Computed values

Calculations on BaTiS4(001) surface (C2/c, No. 15) (11.1 Å thin film) with HSE06 yield a surface energy of 0.24 J/m².